r2SCAN meta-GGA gives ThCr2Si2-type LaPd₂As₂ a root-mean-square displacement of La along one axis at 0 K of 0.037 Å, a root-mean-square displacement of Pd along one axis at 0 K of 0.049 Å and a root-mean-square displacement of As along one axis at 0 K of 0.044 Å.
r2SCAN meta-GGA gives Pd₅ZnP [No. 123] a root-mean-square displacement of Pd along one axis at 0 K of 0.037 Å, a root-mean-square displacement of Zn along one axis at 0 K of 0.047 Å and a root-mean-square displacement of P along one axis at 0 K of 0.047 Å.
r2SCAN meta-GGA gives Ca₄NF₅ [No. 71] a root-mean-square displacement of Ca along one axis at 0 K of 0.047 Å, a root-mean-square displacement of N along one axis at 0 K of 0.058 Å and a root-mean-square displacement of F along one axis at 0 K of 0.065 Å.
r²SCAN+rVV10 predicts that SrLaAuTe₃ [No. 62] has a root-mean-square displacement of Sr along one axis at 0 K of 0.050 Å, a root-mean-square displacement of La along one axis at 0 K of 0.039 Å, a root-mean-square displacement of Au along one axis at 0 K of 0.048 Å and a root-mean-square displacement of Te along one axis at 0 K of 0.041 Å.
r2SCAN meta-GGA predicts that Nd₂As₄O₉ [No. 2] has a root-mean-square displacement of Nd along one axis at 0 K of 0.034 Å, a root-mean-square displacement of As along one axis at 0 K of 0.042 Å and a root-mean-square displacement of O along one axis at 0 K of 0.064 Å.
r2SCAN meta-GGA gives Sr₂PtH₆ [No. 64] a root-mean-square displacement of Sr along one axis at 0 K of 0.043 Å, a root-mean-square displacement of Pt along one axis at 0 K of 0.038 Å and a root-mean-square displacement of H along one axis at 0 K of 0.144 Å.
r²SCAN+rVV10 gives HgSbP [No. 156] a root-mean-square displacement of Hg along one axis at 0 K of 0.042 Å, a root-mean-square displacement of Sb along one axis at 0 K of 0.041 Å and a root-mean-square displacement of P along one axis at 0 K of 0.056 Å.
r2SCAN meta-GGA predicts that Rb2Cd(SeO3)2 [R-3m] has a root-mean-square displacement of Rb along one axis at 0 K of 0.051 Å, a root-mean-square displacement of Cd along one axis at 0 K of 0.040 Å, a root-mean-square displacement of Se along one axis at 0 K of 0.041 Å and a root-mean-square displacement of O along one axis at 0 K of 0.068 Å.